{"formula": "Zr3V2C5", "sg": "No. 166", "case": "neutral carbon vacancy (next to 6 V), 40-atom cell", "xc": "mBEEF", "density of states within about 0.4 eV of the Fermi level [states/eV per atom]": 0.306}